DFT results

Calculations on trigonal hafnium zirconium tin sulfide HfZrSnS₆ in P3m1 (+1% biaxial strain in the (0001) plane) with PBE+D3(BJ) yield a hole conductivity effective mass (directional harmonic mean) of 0.686 m_e, an E_strained − E_unstrained of 1.957 meV/atom and an avg. in-plane stress (+ = tension) of 1.521 GPa.

With GFN1-xTB (tight binding), we obtain for hexagonal GeSi₄C₇ in P6̄ (+0.75% shear strain between [11-20] and [1-100]) (remark: doubtful) a hole conductivity effective mass (directional harmonic mean) of 0.623 m_e.

Calculations on orthorhombic LiAsCr₄O₈ in Imm2 with r2SCAN (remark: doubtful) yield a hole conductivity effective mass (directional harmonic mean) of 1.777 m_e.

Calculations on orthorhombic sodium lithium chromium fluoride NaLiCr₂F₈ in Immm (+2.4% biaxial strain in the (100) plane) with PBEsol (remark: doubtful) yield a hole conductivity effective mass (directional harmonic mean) of 6.164 m_e.